Within r2SCAN+rVV10//rev-vdW-DF2, solid Pt(C12H27O4Si)(cod)(Me) (C12H27O4Si has SMILES CC(C)(C)O[Si]([O-])(OC(C)(C)C)OC(C)(C)C) (crystalline molecular solid, P21/c symmetry, primitive-cell Z = 4) (remark: the same calculation in rev-vdW-DF2 missed its lab check on differences between like compounds) is found to have a vibrationless sublimation energy Δ_subE at 0 K of 141.8 kJ mol⁻¹ and an estimated sublimation enthalpy ΔH_sub at 298 K (static ΔE_sub − 2RT) of 136.8 kJ mol⁻¹. Within PBEsol on rescaled r2SCAN geometries, nitrogen in an interstitial position in trigonal Ni2Al3 in P-3m1 (minimum-energy configuration, N uptake from N2 gas) (remark: not checked against measurements; the lowest interstitial has a host atom off its site, which may take a high barrier to reach; in the undisturbed crystal it would dissolve less, bind to vacancies more strongly and perhaps move faster) is found to have a solution energy E_sol excluding zero-point energy of 0.57 eV and an E_sol incl. r2SCAN ZPE of 0.58 eV. Within optB88-vdW//rev-vdW-DF2, the reaction RuCl4* + Al* → RuCl3* + AlCl* on Ru(0001) precovered with 13.8 Al per nm² (1.02 nm² cell) (remark: the same calculation in rev-vdW-DF2 missed its lab check on clean surfaces' barriers; the surface itself rearranges; the barrier may be too low, as DFT didn't follow the whole path) is found to have an E_act vs. separately adsorbed reactants of 0.89 eV and a ΔETS relative to the clean surface (gas-phase reference for both) of 1.35 eV. Within r2SCAN+rVV10//rev-vdW-DF2, TiI4 adsorbed on Si-terminated C54-TiSi2(111) precovered with 8.8 CH3 per nm² (1.36 nm² cell) (remark: the same calculation in rev-vdW-DF2 missed its lab check on clean surfaces; the surface itself rearranges; may include a further rebuilding of the surface) is found to have an adsorption energy ΔE_ads (exothermic negative) of -0.70 eV. Al(C2H5)3(ads) on (Al,Co)-terminated CoAl(110) with CO(ads) already present at 4.4 nm⁻² (0.91 nm² of surface per periodic cell) was studied in rev-vdW-DF2 (remark: this method missed its lab check on clean surfaces; a bond is so stretched that an adsorbate may be little more than its pieces; a pose with a barely broken bond is lower; an adsorbed state may be short-lived; it may split as it lands), where its adsorption energy ΔE_ads (exothermic negative) equals -1.45 eV and its ΔE_ads relative to the clean surface (positive = weaker adsorption) equals 0.24 eV. An ordered monolayer of the carboxylic acid C7H5F9O2 (R-COOH → RCOO* + ½ H2, R = 1H,1H,2H,2H-perfluorohexyl) on adsorbate-free Rh(111) surface (coverage 3.22 molecules nm⁻², 2 per surface cell) was studied in BEEF-vdW on rev-vdW-DF2 geometries (remark: not checked against measurements), where its reaction energy per molecule relative to the uncoated surface and gas-phase molecules (negative = favorable) equals -1.02 eV and its bare-substrate work function equals 5.37 eV. Within DFT (r2SCAN), a pair made of gallium substituting for indium and silicon substituting for indium in bixbyite indium oxide (most stable geometry for each charge state) (remark: not checked against measurements) is found to have a lowest eigenvalue of the elastic dipole tensor in charge state +1, with the Fermi level at the VBM (positive for lattice expansion) of -21.9 eV, an elastic dipole tensor, middle principal component, q = +1, EF at VBM, positive if the defect expands the lattice of -21.4 eV and a largest principal elastic dipole component, q = +1, Fermi level referenced to and set at the VBM (positive sign for lattice dilation) of -11.0 eV. Bi dissolved in hexagonal tantalum nitride in P-6m2 (Δμi ≤ 0 and vacancy E_f ≥ 0 as the only bounds on the rich limits, no limits from other compounds) was studied in RPBE on r2SCAN geometries (remark: the same calculation in r2SCAN missed its lab check; this route is in doubt), where its activation energy for Ta-vacancy-mediated diffusion at equilibrium under Ta-rich conditions, referenced to the most stable site equals 5.86 eV, its equilibrium activation energy Q for diffusion via N vacancies in the Ta-rich limit, measured from its lowest-energy site equals 10.07 eV, its equilibrium activation energy Q for diffusion via Ta vacancies in the N-rich limit, measured from its lowest-energy site equals 3.97 eV and its activation energy for N-vacancy-mediated diffusion at equilibrium under N-rich conditions, referenced to the most stable site equals 15.74 eV. Within r2SCAN+rVV10, a surface Ni atom (bonded to 4 Si, and to I and Hf of the adsorbate; 0.2 Å above the adsorbate-free surface's top heavy atom) beside reacted HfI4 (split into HfI2 (on Ni and Si), I (on Ni) and I (on Si)) on bare NiSi(010), in the setting Pnma, whose b is the shortest axis (coverage 0.89 per nm²) (remark: the thin slab distorts; the surface is metastable, as it has a lower form; other products may be lower) is found to have a d_min(Ni–Si) of 2.28 Å, a distance from Ni to its farthest bonded Si neighbor of 2.38 Å, a bond length between surface Ni and adsorbate I of 2.69 Å and a bond length between surface Ni and adsorbate Hf of 2.81 Å. Within DFT (r2SCAN), yttrium and vanadium co-doped tetragonal-phase HfO2 (P42/nmc), at 3.12% and 3.12% of cation sites, respectively (no applied stress, one SQS realization with cell contents Hf30YVO64) (remark: the same calculation in r2SCAN+rVV10 missed its lab check; the tetragonal cell is distorted, and is tetragonal only on average) is found to have a ΔE vs. Pca2_1 of 33.6 meV per formula unit. Within ωB97M-V/SMD//B3LYP-D4, the third transition state in the aqueous cleavage of the Si-O bond of Si(OH)2-O in the ring Si(OH)2O(SiH2O)4 (a cluster model of SiO2) by HF2⁻ with NH4⁺ (3 further explicit waters, etchant at 1 mol/L, its parts already together, associative path; at this point: Si-O breaks) is found to have a Si-O WBO (bond to leaving group) of 0.23, an IAO partial charge of the central Si of 1.93 e and an IAO partial charge of the leaving oxygen atom of -0.89 e. A pair made of an aluminum-site vacancy and hydrogen in an interstitial position in theta-alumina in C2/m (charge 0, spin 1, on the Al site with 4 O at a mean 1.77 Å, about C1 symmetry, nucleus: O with 3 Al at 1.80 to 1.94 Å, 3.05 Å from the atom with the most spin) was studied in DD-PBE0 on HSE06 geometries, where its isotropic hyperfine interaction with the oxygen-17 nucleus equals -28.7 MHz, its ¹⁷O dipolar hyperfine coupling T (A∥ = a_iso + 2T) equals -42.7 MHz, its CQ(¹⁷O) equals -7.49 MHz and its ∫(ρ↑ − ρ↓) dV over the atom's Voronoi cell equals 0.519 electrons. the overall reaction TaF5(g) + (13/4) SiH2Cl2(g) = TaSi2(s) + (5/4) SiF4(g) + (13/2) HCl(g) was studied in ωB97M-V with measured sublimation enthalpies and rev-vdW-DF2's formation energy of the solid (remark: this method missed its lab check), where its enthalpy change of the reaction at 298 K equals 1.75 eV. An O atom (bonded to 2 Ga at 1.84 Å) in a-InGaZnO (In:Ga:Zn = 2:3:1) (no defects, quench #7) was studied in r2SCAN with semicore states (remark: such values missed their lab check; a learned potential made the glass), where its ¹⁷O C_Q equals 4.99 MHz. the P_Ru defect at the Σ9 (221)[1-10] symmetric tilt GB in CsCl-type RuAl (solute coverage 3.75 atoms/nm²) was studied in LAK + Landauer transport (remark: the same calculation in r2SCAN missed its lab check on pure metals' clean boundaries; the solute changed the boundary's structure; may not be converged), where its excess specific resistance relative to the clean boundary equals 0.595 fΩ m², its specific resistance equals 1.50 fΩ m², its mean electron reflection probability equals 67.3 % and its area-normalized Landauer conductance equals 0.4499 ×10¹⁵ S/m². Within DFT (r2SCAN), a pair made of carbon substituting for oxygen and tin substituting for hafnium in baddeleyite-type hafnium oxide (most stable geometry for each charge state) (remark: not checked against measurements) is found to have a relaxation volume of the defect with charge +4, electron chemical potential at the VBM of 12.0 Å^3, a defect relaxation volume in charge state +4 at EF = E_CBM of 15.4 Å^3, a formation energy shift per percent of tensile biaxial (001) strain, q = +4, at EF = EV of -108 meV/% and a dE^f/dε under [100] uniaxial tension, charge state +4, EF = EV of 82 meV/%. Within PBE0-D3(BJ) on r2SCAN+rVV10 geometries, the reaction Mg-O + H2 → Mg-H + H-O of one molecule with one Mg-O bond in amorphous-phase MgSiO3 (for one 1.99 Å bond chosen as representative, with 5 O around the Mg under attack and 1 Si plus 2 Mg around the leaving O, at 121° and 145° to the bond) (remark: a learned potential made the glass) is found to have a calculated HOMO–LUMO gap at Γ of the initial molecule-free cell of 6.20 eV and a calculated Γ-point electronic gap of the cell in the initial state (molecule in place, not yet reacted) of 6.30 eV. A pair made of a substitutional platinum impurity and a substitutional tin impurity in diamond cubic silicon in Fd-3m (most stable geometry for each charge state) was studied in hybrid DFT (HSE06) (remark: the spin is unsure), where its defect level E(+1/0) − Ev, hydrostatic strain with ΔV/V₀ = -1.5% equals 0.340 eV, its defect level E(+1/0) − Ev, hydrostatic strain with ΔV/V₀ = +1.5% equals 0.364 eV, its charge transition level ε(+1/0) relative to the VBM at -2% biaxial strain in the (001) plane, most favorable defect orientation equals 0.092 eV, its charge transition level ε(+1/0) relative to the VBM at +2% biaxial strain in the (001) plane, most favorable defect orientation equals 0.138 eV, its Fermi level above EV at which the stable charge state changes between +1 and 0, for the lowest-energy defect orientation at -1% strain under uniaxial stress along [110] equals 0.248 eV and its Fermi level above EV at which the stable charge state changes between +1 and 0, for the lowest-energy defect orientation at +1% strain under uniaxial stress along [110] equals 0.260 eV. Within HSE06 on r2SCAN geometries, a Zn atom (neighbours O at 1.93, 1.94 and 1.94 Å; H at 1.66 Å; nearest metal Zn at 2.80 Å; 1.66 Å from the defect) at an O vacancy with one H 2.4 Å away (charge -1; as H on metal; the missing O was bonded to 3 In and 1 Ga; the metals nearest to the vacant site are Ga at 1.4 Å, In at 1.9 Å, In at 2.1 Å, In at 2.5 Å and Ga at 3.4 Å) in InGaZnO4 with an amorphous structure (remark: such values missed their lab check; a learned potential made the glass; it may ionize in a larger cell; metals trap two of the electrons, and in HSE06 such forms are almost never as stable as charge +1) is found to have a ⁶⁷Zn NQCC (C_Q) of -12.9 MHz and an electric field gradient asymmetry parameter of 0.84. V_Ga near the interface of HfO2 with the (0001) face of GaN (0.9 Å into the GaN from interface 1, the Ga face, (0001), of GaN against HfO2, at a site bonded to 3 N + 1 O, Fermi level at the VBM of GaN, against α-Ga) was studied in hybrid DFT (HSE06) (remark: one site in one model; the defect moves or rebonds away from this site; includes a wider rearrangement of the stack; not converged with the cell's size; a hybrid's energy for a metal is a doubtful reference; not checked against measurements), where its E^f (q = +4) equals -0.17 eV, its E^f (q = +3) equals 0.62 eV and its E^f (q = +1) equals 4.36 eV. Within DD-r2SCAN + one-dimensional multiphonon theory with HSE06 coupling, copper substituting for aluminum in rhombohedral perovskite lanthanum aluminate (net magnetization 1 μB (q = -1), 0 μB (q = -2)) (remark: such values missed their lab check badly, and real capture can be far faster) is found to have an electron-capture cross section of the -1 charge state at 300 K, direct multiphonon process of 5.1e-17 cm². Within ωB97M-V//ωB97X-D3(BJ), the gas-phase abstraction Si(CH3)3(N(CH3)2) + CF3 → Si(CH3)3(N(CH2)(CH3)) + CHF3 is found to have a ΔHr(T = 298 K) of -68.0 kJ mol⁻¹, a Gibbs free energy change for the reaction at 100 °C and 1 bar of -70.0 kJ mol⁻¹, a Gibbs free energy change for the reaction at 200 °C and 1 bar of -70.7 kJ mol⁻¹, a Gibbs free energy change for the reaction at 300 °C and 1 bar of -71.5 kJ mol⁻¹ and a Gibbs free energy change for the reaction at 400 °C and 1 bar of -72.3 kJ mol⁻¹. A surface W atom (bonded to H and 10 W, and to C of the adsorbate; level with the adsorbate-free surface's top heavy atom; one of 2 alike) beside the adsorbed product of the step Et* → CH2=CH2* + H* (earlier: Et is adsorbed alone) on bare W(110) slab (surface concentration Γ = 0.88 nm⁻²) was studied in r2SCAN+rVV10 (remark: the product may have lower forms), where its W–H bond length equals 2.01 Å, its smallest bond length d(W–W) equals 2.69 Å, its longest W–W bond length equals 3.16 Å and its bond length between surface W and adsorbate C equals 2.34 Å. Within r2SCAN+rVV10 on rev-vdW-DF2 geometries, an ordered monolayer of the carboxylic acid C19H38O2 (R-COOH → RCOO* + ½ H2, R = octadecyl) on adsorbate-free Pt(111) surface (coverage 3.75 molecules nm⁻², 1 per surface cell) (remark: not checked against measurements) is found to have a reaction energy per molecule relative to the uncoated surface and gas-phase molecules (negative = favorable) of -1.81 eV and a bare-substrate work function of 5.84 eV. polar Pca2₁ HfO2 with cation-site fractions of 6.25% Sc and 3.12% Mo (no applied stress, one SQS realization with cell contents Hf29Sc2MoO64) was studied in r2SCAN+rVV10, where its cell volume per cation equals 33.00 Å^3 and its d_polar, anion average, referenced to fluorite sites equals 0.282 Å. Within optB88-vdW on rev-vdW-DF2 geometries, an ordered monolayer of the thiol C11H25NS (R-SH → RS* + ½ H2, R = 11-aminoundecyl) on adsorbate-free Mo(110) surface (coverage 4.09 molecules nm⁻², 2 per surface cell) (remark: not checked against measurements; noisy by about 0.05 eV) is found to have a bare-substrate work function of 4.86 eV. an intermediate of the gas-phase ligand exchange Ti(N(CH3)2)2Cl2 + BH3 → TiH(N(CH3)2)2Cl + BH2Cl (on the singlet surface, new bonds made with the old ones still present) was studied in ωB97M-V//ωB97X-D3(BJ) (remark: not checked against measurements), where its ΔH_298 with respect to the isolated reactants equals -57.5 kJ mol⁻¹. An O atom (bonded to 3 Ga; 2.70 Å from the defect) at an O vacancy holding one H (charge +1; as H on metal; the missing O was bonded to 3 Ga; nearest metals Ga at 1.9 Å, Ga at 2.2 Å, Ga at 2.5 Å, Ga at 3.4 Å and Ga at 3.4 Å) in amorphous InGaO_x (In/Ga = 1/5) was studied in DFT (r2SCAN) (remark: not checked against measurements; a learned potential made the glass; includes a lasting rearrangement of the glass; without the cell's charged background, about 0.2 eV higher per unit of positive charge; with the core hole its sign may differ), where its O 1s BE shift (initial state only) vs. mean O BE of the defect-free film equals 0.19 eV and its initial-state O 1s core-level binding energy shift relative to the same atom in the defect-free structure equals 0.48 eV. The band of the O-H stretch of hydrogen-bonded OH bonded to Si (2 modes per cell) at the reacting site before the step Hf-O-H* + ZnEt2 → Hf-O-ZnEt* + C2H6 (earlier: HfCl4 binds at O-H and loses Cl as HCl, then H2O replaces the grafted group's Cl with OH, releasing HCl (three times)) on α-cristobalite SiO2(101) with 4.9 single silanols per nm² (1.6 nm² cell) was studied in DFT-PBEsol, where its bond length averaged over the stretching bonds equals 1.004 Å. Ordered Bi-for-Cu substitution (1 per 16 Cu sites) in copper in Fm-3m (Cu15Bi, no net charge, symmetry Im-3m, stretched along [110], other stresses zero) was studied in DFT (r2SCAN), where its volume change at 8.1% tensile strain equals 1.1 %, its volume change at 8.8% tensile strain equals 1.1 % and its volume change at 10% tensile strain equals 0.9 %. Within rev-vdW-DF2, an ordered monolayer of the thiol C8H18S (R-SH → RS* + ½ H2, R = octyl) on adsorbate-free Nb(110) surface (coverage 3.72 molecules nm⁻², 2 per surface cell) (remark: this kind of calculation missed its lab check; such changes were mostly too negative) is found to have a work function shift ΔΦ on coating of -1.90 eV. Within RPBE//r2SCAN+rVV10, the etch step (*Ge)2(*SiF)GeF → the surface without it + GeF2(g) (GeF2 leaving, with its neighbour's F; once the site has reacted with 1 F2) on bare p(2×2)-reconstructed Si0.5Ge0.5(100) with buckled dimers (computational cell spanning 1.22 nm² in the surface plane) (remark: r2SCAN+rVV10 missed its lab check on desorption; for the first to leave a perfect terrace; one random arrangement of the alloy; other bonds change too) is found to have a reaction energy ΔE with the products at infinite separation of 3.37 eV and an energy required to desorb the volatile reaction product of 0.32 eV.